First-principles data

Formula	Space group	Case	Method	Remark	Result
the gas-phase dissociative electron attachment e⁻ + CF3CH=CHCF3 → CF3CHCCF3⁻ + H	-	parent molecule: (E)-1,1,1,4,4,4-hexafluoro-2-butene	CCSD(T)//ωB97X-D3(BJ)	not checked against measurements	thermochemical threshold energy at 0 K 2.15 eV
SiBr3CH3 adsorbed on W(110)	-	-	rev-vdW-DF2	this method missed its lab check	adsorption energy (negative if bound) -0.94 eV; formation energy (against CH4(g), SiH4(g), HBr(g) and H2(g)) -3.19 eV
ruthenium (0001) surface with an ordered (2×2) oxygen adlayer in hcp hollows at 1/4 monolayer coverage	-	reaction Ru(EtCp)2 → C14H17Ru* + H* (by C-H scission, with the H going to the surface's O; Ru(EtCp)2 = bis(ethylcyclopentadienyl)ruthenium), A = 1.01 nm², P = 10 Pa	transition-state theory on r2SCAN+rVV10	this method missed its lab check on sticking probabilities; a higher saddle may lie on the way; crowded by its periodic images; the saddle covers only part of the step; with estimated vibrations	log10 of the prefactor of the reaction from the adsorbed state in s⁻¹ (250 °C) 13.1; log10 of the rate constant of the reaction from the adsorbed state in s⁻¹ (250 °C) 7.6
dissociation of adsorbed NH3 into adsorbed NH2 and H on Mo(111)	-	-	optB88-vdW//rev-vdW-DF2	the same calculation in rev-vdW-DF2 missed its lab check	activation barrier from the adsorbed reactant 0.84 eV; energy of the transition state relative to the gas-phase reactant -0.26 eV
cubic In2O3	-	interstitial Ni	r2SCAN with HSE06 band edges	a lower state may be missing; a charge may not be stable; an unsure finite-size correction; the carriers may be the host's own; such peaks were too low in GaN	emission peak if radiative (electron capture at charge +3) 1.41 eV
tetragonal (P42/nmc) HfO2 with Al on 6.25% of the cation sites, Ti on 3.12% of the cation sites and compensating vacancies on 1.56% of the O sites	-	stress-free, one quasi-random Hf29Al2TiO63 cell	DFT (LDA)	the same calculation in r2SCAN+rVV10 missed its lab check; the tetragonal cell is distorted, and is tetragonal only on average	mean static permittivity (at fixed strain) 26.4; lowest principal static permittivity (at fixed strain) 19.8; middle principal static permittivity (at fixed strain) 28.6; highest principal static permittivity (at fixed strain) 30.8
gaseous Mo(CO)4(OH2)	-	name: aquatetracarbonylmolybdenum	binary-encounter-Bethe (BEB) theory on Hartree-Fock orbitals with an ωB97M-V threshold	not checked against measurements; Hartree-Fock's electronic state may differ from DFT's	electron-impact ionization rate coefficient (Maxwellian electrons, kT = 2 eV) 1.1e-15 m³/s; electron-impact ionization rate coefficient (Maxwellian electrons, kT = 3 eV) 5.7e-15 m³/s; electron-impact ionization rate coefficient (Maxwellian electrons, kT = 5 eV) 2.8e-14 m³/s; electron-impact ionization rate coefficient (Maxwellian electrons, kT = 10 eV) 1.2e-13 m³/s
wurtzite ZnO	P63mc	Mg on Zn's site next to a vacancy of Zn, charge -1, spin 1/2, about Cs symmetry, nucleus: Zn with 4 O at 1.92 to 2.01 Å, 2.01 Å from the atom with the most spin	DD-PBE0 on HSE06 geometries	the isotropic part lacks core polarization	isotropic ⁶⁷Zn hyperfine coupling a -17.5 MHz; axial ⁶⁷Zn hyperfine coupling b (A∥ = a + 2b) 2.27 MHz
amorphous In-Ga-Zn-O (In:Ga:Zn = 4:1:1)	-	O atom (bonded to 2 In, 1 Ga and 1 Zn; 2.83 Å from the defect) at an O vacancy (charge 0; the missing O was bonded to 2 In and 2 Ga; nearest metals Ga at 1.5 Å, Ga at 1.7 Å, In at 2.3 Å, In at 2.4 Å and Ga at 3.4 Å)	DFT (r2SCAN)	not checked against measurements; a learned potential made the glass; the structure isn't a minimum in HSE06; with the core hole its sign may differ	initial-state O 1s binding-energy shift (relative to its element's mean in the defect-free film) 0.16 eV; initial-state O 1s binding-energy shift (relative to the same atom without the defect) -0.01 eV
isolated neutral Br–Bi atom pair	-	lowest electronic state found, head-on collision, vs. center-of-mass energy	scalar-relativistic LDA	not checked against measurements; lacks spin-orbit coupling, which matters here	distance of closest approach (at 1 eV) 1.970 Å; distance of closest approach (at 3 eV) 1.896 Å; distance of closest approach (at 10 eV) 1.734 Å; distance of closest approach (at 30 eV) 1.512 Å; distance of closest approach (at 100 eV) 1.223 Å
amorphous SiO2 with a surface OH density of 4.1 nm⁻²	-	band of the bend of OH bonded to Si (mixed with the Si-O stretch of OH bonded to Si; motion of the slab's own bonds; one mode per cell) at the reacting site after the step O-H* + Si(nPr)Cl3 → O-Si(nPr)Cl2* + HCl, lateral cell size 1.5 nm²	DFT (PBEsol)	such values missed their lab check in r2SCAN+rVV10; one small patch, and a learned potential made the glass; the product may have lower forms	harmonic wavenumber 951 cm-1
gas-phase negative ion formation via e⁻ + AlH2F → AlH2 + F⁻	-	-	B2GP-PLYP-D3(BJ)//ωB97X-D3(BJ)	not checked against measurements	thermochemical threshold energy at 0 K 3.42 eV
Co(CO)2(NO) + CH3OH → CoH(CH3O)(CO)2(NO) (gas phase, oxidative addition)	-	-	transition-state theory with Eckart tunneling on ωB97M-V//ωB97X-D3(BJ)	this method missed its lab check on rates; spin-contaminated; may be far slower at low pressure	log10 of the rate constant in cm³ molecule⁻¹ s⁻¹ (100 °C, high-pressure limit) -33.7; log10 of the rate constant in cm³ molecule⁻¹ s⁻¹ (200 °C, high-pressure limit) -29.7; log10 of the rate constant in cm³ molecule⁻¹ s⁻¹ (300 °C, high-pressure limit) -27.0; log10 of the rate constant in cm³ molecule⁻¹ s⁻¹ (400 °C, high-pressure limit) -25.1
[MoO3(C2H3O2)(OH)]2- + C2H4O2 = [MoO3(C2H3O2)2(H2O)]2- (aqueous)	-	ligand, in any protonation state: acetate	ωB97M-V/SMD//B3LYP-D4 with 12 explicit outer waters	not checked against measurements, and ωB97M-V/SMD's mean absolute error on binding constants is 1.8 log units; a species often fell apart among outer waters	log10 of the equilibrium constant at 25 °C 2.7; standard Gibbs energy of reaction at 25 °C -15.4 kJ/mol
gaseous Co(thd)3	-	thd: 2,2,6,6-tetramethyl-3,5-heptanedionato	ωB97M-V//PBE0-D3(BJ)	-	ground-state spin multiplicity 1
Ge	-	interstitial B, most stable configuration on the diffusion path	hybrid DFT (HSE06)	a rival form or path lies close; the same calculation in r2SCAN missed its lab check	lowest principal value of the elastic dipole (positive if it expands the crystal) (charge +1, Fermi level at the valence band top) 1.7 eV; middle principal value of the elastic dipole (positive if it expands the crystal) (charge +1, Fermi level at the valence band top) 7.9 eV; highest principal value of the elastic dipole (positive if it expands the crystal) (charge +1, Fermi level at the valence band top) 15.1 eV
MoNiP	P-62m	r2SCAN structure	DFT (PBEsol)	-	product ρλ of resistivity and mean free path (constant mean free path, along a) 16.0 ×10⁻¹⁶ Ω m²; product ρλ of resistivity and mean free path (constant mean free path, along c) 16.8 ×10⁻¹⁶ Ω m²; product ρλ of resistivity and mean free path (constant mean free path, from the conductivity's mean over directions) 16.2 ×10⁻¹⁶ Ω m²
[WOF4(OH)]⁻ = [WO2F4]²⁻ + H⁺ (aqueous)	-	-	LC-ωPBE-D3(BJ)/SMD//B3LYP-D4 with no outer waters and a literature proton hydration energy	the same calculation in ωB97M-V/SMD missed its lab check; the method's mean absolute error on like measurements is 4.1 log units	pKa at 25 °C 4.1
a-HfO2 (6.7 OH/nm²)	-	reaction O-H* + SiMe2(tBu)(NMe2) → O-SiMe2(tBu)* + HNMe2 (SiMe2(tBu)(NMe2) = (tert-butyl)(dimethylamino)dimethylsilane), lateral cell area: 1.19 nm²	ωB97M-V//r2SCAN+rVV10	not checked against measurements; one patch of a glass that a learned potential made	reaction energy (from the separated reactants to the adsorbed products) -1.44 eV; reaction energy (from the separated reactants to the separated products) -1.04 eV; desorption energy of the gaseous product 0.41 eV
gas-phase reaction Ru3(CO)12 → Ru3(CO)11 + CO	-	-	ωB97M(2)//PBE0-D3(BJ)	the same calculation in ωB97M-V missed its lab check; far from the other functionals	reaction enthalpy at 298 K 179.5 kJ/mol
NiCl2(10-14) with a single NiCl2 unit added	-	added Ni atom (originally bonded to 4 Cl) carrying 2 py (py = pyridine), lateral cell area of 1.44 nm²	r2SCAN+rVV10	-	Bader charge of the Ni atom 1.15 e; total Bader charge of the ligands 0.23 e; outward displacement of the Ni atom 0.86 Å; length of the Ni atom's shortest bond to the surface 2.32 Å; number of the Ni atom's remaining bonds to the surface 3
NiSi	Pnma, orthorhombic	at stoichiometry	r2SCAN + transition-state theory with r2SCAN vibrations	this method missed its lab check on diffusion in compounds; a lower path may exist	Arrhenius activation energy at 300 °C of the net-transport (not tracer) diffusivity of whole formula units (along a) 3.39 eV; log10 of the net-transport (not tracer) diffusivity of whole formula units in cm²/s at 100 °C (along a) -45.9; log10 of the net-transport (not tracer) diffusivity of whole formula units in cm²/s at 300 °C (along a) -29.9; log10 of the net-transport (not tracer) diffusivity of whole formula units in cm²/s at 400 °C (along a) -25.5; prefactor of the net-transport (not tracer) diffusivity of whole formula units (along a) 0.8 cm²/s; activation volume of the net-transport (not tracer) diffusivity of whole formula units (along a) 0.80 atomic volumes
PdSe	P42/m, tetragonal	r2SCAN-relaxed structure	PBEsol + Boltzmann transport with a constant relaxation time	the same calculation in r2SCAN missed its lab check on Hall coefficients for a constant mean free path; its Fermi surface is small, so slight doping could change this greatly; it has a gap, or nearly one, in some functional, so may be no metal	ordinary weak-field Hall coefficient at 295 K (negative if electron-like) (field along a) -260 ×10⁻¹⁰ m³/C; ordinary weak-field Hall coefficient at 295 K (negative if electron-like) (field along c) -291 ×10⁻¹⁰ m³/C; ordinary weak-field Hall coefficient at 295 K (negative if electron-like) (averaged over directions) -270 ×10⁻¹⁰ m³/C
aqueous cleavage of the Si-O bond of Si-OH at a corner of the cage Si4O6, whose other corners bear H (a cluster model of SiO2) by H3PO4	-	plus 3 explicit H2O, etchant conc. 1 M, proceeding associatively	LC-ωPBE-D3(BJ)/SMD//B3LYP-D4	this method missed its lab check; the change with temperature is unreliable	log10 of the Eyring rate per bond in s⁻¹ (80 °C, 1 mol/L of etchant) 3.2; log10 of the Eyring rate per bond in s⁻¹ (160 °C, 1 mol/L of etchant) 3.0
a-Si3N4 with 4.3 NH2/nm² and 4.3 NH/nm²	-	(cyclopentadienyl)tris(dimethylamido)hafnium adsorbed on a full inhibitor layer of pivalic acid (bound by tBuCOOH + NH2* → C5H9O2* + NH3; 3.4 per nm²), A = 1.16 nm², P = 10 Pa	transition-state theory on r2SCAN+rVV10	not checked against measurements; one patch of a glass that a learned potential made; the slab has a lower form; with estimated vibrations	log10 of the equilibrium fractional coverage by the intact molecule, ignoring reactions (250 °C) -8.9
SiO2 on Si(001) (model 3)	-	Si atom (bonded to 4 Si at 2.35 to 2.39 Å; 2.3 Å from the defect's centre; 3.3 Å into the Si from the interface) at a Si vacancy (charge -1; spin moment 1 μB; 4.8 Å into the Si from the interface) in a stack	PBEsol ΔSCF on HSE06 geometries	atoms' shifts narrowly missed their lab check; one small model of the interface; the mean of any spin-split line; atoms move off their sites; the frozen core made Si's shifts 12% too large in test molecules	core-level Si 2p binding-energy shift (relative to the same atom without the defect) -0.42 eV
AlSb	F-43m	Ge on Sb's site at the intrinsic stacking fault on (111), charge -1	r2SCAN (VASP)	not checked against measurements; uncertain by about 0.005 eV from the potential step across the fault	segregation energy (on the site nearest the fault plane, negative if bound, from the side of the polar fault on which the guest's energy is lower) 0.037 eV; segregation energy (on the lowest site near the fault, negative if bound, from the side of the polar fault on which the guest's energy is lower) 0.013 eV
amorphous InZnO_x (In/Zn = 1/3)	-	O atom (bonded to 1 In and 3 Zn; 3.01 Å from the defect) at an O vacancy holding one H (charge +1; as H on metal; the missing O was bonded to 1 In and 3 Zn; nearest metals Zn at 1.7 Å, In at 2.1 Å, Zn at 2.2 Å, Zn at 2.5 Å and Zn at 3.1 Å)	LAK on r2SCAN geometries	such values missed their lab check; a learned potential made the glass	quadrupole coupling C_Q of ¹⁷O -1.85 MHz
cubic Sc2O3	-	interstitial Al, atoms exchanged with reservoirs of the pure elements	rev-vdW-DF2 with HSE06 band edges	a lower state may be missing; an unsure finite-size correction; not checked against measurements	formation energy with Fermi level in mid gap 0.42 eV; most stable charge with Fermi level in mid gap 3 e
the gas-phase ligand exchange Pt(acac)2 + SiH2Cl2 → Pt(acac)Cl + SiH2ClOC(CH3)(CHC(CH3)(O))	-	acac: acetylacetonate	ωB97M-V//ωB97X-D3(BJ)	-	Eckart tunneling factor at the highest transition state (100 °C) 1; Eckart tunneling factor at the highest transition state (200 °C) 1; Eckart tunneling factor at the highest transition state (300 °C) 1; Eckart tunneling factor at the highest transition state (400 °C) 1
amorphous GaZnO_x (Ga/Zn = 2/1)	-	O atom (bonded to 1 Ga and 2 Zn; 3.16 Å from the defect) at an O vacancy holding one H (charge +1; as H on metal; the missing O was bonded to 3 Ga; nearest metals Ga at 1.8 Å, Ga at 2.0 Å, Ga at 2.3 Å, Zn at 3.2 Å and Ga at 3.3 Å)	HSE06 on r2SCAN geometries	such values missed their lab check; a learned potential made the glass	quadrupole coupling C_Q of ¹⁷O -4.25 MHz
Ti2CN	I41/amd, tetragonal	H_i migration, tunneling neglected, along the fastest direction [001], p(H2) = 1 bar, assuming a dilute solution and no compound formation	r2SCAN+rVV10 + harmonic transition-state theory on rescaled r2SCAN geometries and vibrations	not checked against measurements	log10 of the permeability in atoms/(m s) (100 °C) -10.2; log10 of the permeability in atoms/(m s) (400 °C) 2.9; log10 of the permeability in atoms/(m s) (800 °C) 9.0